Calculated properties

| compound | space group | case | method | remark | result |
|---|---|---|---|---|---|
| amorphous In-Ga-Zn oxide (In:Ga:Zn = 2:1:1) | - | Ga atom (with a share of the trapped electrons; neighbours O at 1.90, 1.91 and 1.96 Å; nearest metal In at 2.80 Å; 1.46 Å from the defect) at an O vacancy holding one H (charge -1; as H on metal; the missing O was bonded to 1 In, 1 Ga and 1 Zn; nearest metals Ga at 1.5 Å, In at 1.8 Å, Zn at 2.1 Å, In at 3.6 Å and In at 3.6 Å) | LAK on r2SCAN geometries | such values missed their lab check; a learned potential made the glass; it may ionize in a larger cell; metals trap two of the electrons, and in HSE06 such forms are almost never as stable as charge +1 | quadrupole coupling C_Q of ⁷¹Ga -22.4 MHz; field-gradient asymmetry η 0.47 |
| AlN (wurtzite), Li content 8.33% and Ta content 8.33% of cation sites | - | zero pressure, one Al40Li4Ta4N48 SQS | r2SCAN+rVV10 | - | mean Bader charge of Li 0.88 e |
| an extra N atom in amorphous Ir45Ta55 | - | in one cell, at the most stable site, with nearby atoms Ta 2.08, Ta 2.12, Ta 2.18, Ta 2.23, Ta 2.31, Ta 2.48 Å away | r²SCAN | a learned potential made the glass | vibrational frequency of N in the fixed host (lowest of three modes) 348 cm⁻¹; vibrational frequency of N in the fixed host (middle of three modes) 519 cm⁻¹; vibrational frequency of N in the fixed host (highest of three modes) 595 cm⁻¹ |
| complex of hydrogen with silicon-site phosphorus close to where Si3N4 meets (001)-oriented Si | - | z = 1.2 Å into Si, with z = 0 at interface 1 | HSE | one site in one model | net spin moment (charge state +2) 0.00 μB |
| aluminium nitride | - | pair made of sulfur incorporated on the nitrogen sublattice and germanium incorporated on the aluminum sublattice, lowest-energy structure taken separately for each charge | r²SCAN | the pair may not be bound; not checked against measurements | relaxation volume (charge +2, Fermi level at the valence band top) 13.6 Å³; relaxation volume (charge +2, Fermi level at the conduction band bottom) 27.1 Å³; slope of the formation energy with tensile biaxial strain in the (001) plane (charge +2, Fermi level at the valence band top) -70 meV/%; slope of the formation energy with tensile strain under uniaxial stress along [100] (charge +2, Fermi level at the valence band top, minimum over orientations) -26 meV/%; slope of the formation energy with tensile strain under uniaxial stress along [100] (charge +2, Fermi level at the valence band top, maximum over orientations) -23 meV/% |
| Ta2O5 (amorphous) | - | reaction Ta-O + H2S → Ta-SH + H-O of one molecule with one Ta-O bond, attack on Ta bonded to 6 O, cleaving one typical 1.87 Å bond to O that bridges 2 Ta at 135° | r2SCAN+rVV10 | this method missed its lab check on reaction energies; a learned potential made the glass; other bonds change too; the search is unsure in glasses with a metal; the molecule splits at another bond first; the attacked bond doesn't fully break | free energy of reaction (each gas at 1 bar, 25 °C) 2.06 eV; free energy of reaction (each gas at 1 bar, 400 °C) 2.76 eV; free energy of reaction (each gas at 1 bar, 900 °C) 3.65 eV |
| iridium(IV) oxide | P4_2/mnm, tetragonal | beryllium diffusion by exchange with a vacancy, Ir-site substitutional–vacancy pair, vacancy also on the Ir site | r²SCAN | this method missed its lab check; a structure wasn't relaxed in its final electronic state; a lower path may be missing | activation energy of diffusion at a fixed vacancy concentration 3.74 eV |
| second intermediate in the aqueous cleavage of the In-O bond of In(OH)2(H2O)-OSn(OH)3 (a cluster model of an oxide of In, Ga, Zn or Sn, such as IGZO or ITO) by HF2⁻ | - | 3 further explicit waters, etchant at 1 mol/L, a path on which the metal first binds the new group; at this point: with the bond whole and a new group other than water on the metal | ωB97M-V/SMD//B3LYP-D4 | - | In-O Wiberg bond order (bond to the leaving group) 0.37 |
| stibnite diantimony trisulfide | - | platinum incorporated on the antimony sublattice, substitutional on Wyckoff letter c (multiplicity 4), sulfur coordination number 5, mean neighbour distance 2.70 Å | HSE | this charge state isn't settled | distance from the Pt atom to its nearest neighbour, S (charge +2) 2.34 Å; displacement of the Pt atom from the lattice site (charge +2) 0.43 Å; distance from the Pt atom to its nearest neighbour, S (charge +1) 2.32 Å; displacement of the Pt atom from the lattice site (charge +1) 0.39 Å; distance from the Pt atom to its nearest neighbour, S (charge -1) 2.35 Å; displacement of the Pt atom from the lattice site (charge -1) 0.19 Å |
| diamond(111), with one H on each top C atom | - | Si atom (in C3H9Si; bonded to 3 C, and to C of the surface) of the adsorbed product of the step C-H* + SiMe3(NMe2) → C-SiMe3* + HNMe2, surface coverage 1.14 nm⁻² | PBEsol ΔSCF on r2SCAN+rVV10 geometries | not checked against measurements; the product may have lower forms | core-level Si 2p3/2 binding-energy shift (relative to Si bonded to N and 3 C in gaseous SiMe3(NMe2)) -1.32 eV |
| a single Pt adatom on Si(100)-(2×1), with one Cl on each dimer atom | - | - | rev-vdW-DF2 | the same calculation in r2SCAN+rVV10 missed its lab check on metal adatoms; the adatom is metastable, as it's lower once it enters or rearranges the surface | adsorption energy from the free atom (negative if bound) -4.876 eV |
| alpha-TeO2 | P41212 | interstitial Ar | r²SCAN | this charge state isn't settled | distance from the Ar atom to its nearest neighbour, O (charge 0) 2.55 Å |